Computed values

Crystal; Space group; Method; Calculated smallest valence-to-conduction band gap at the same k-point [eV]
sodium yttrium sulfide (NaYS2); R-3m, No. 166; GW (G₀W₀@PBE); 4.547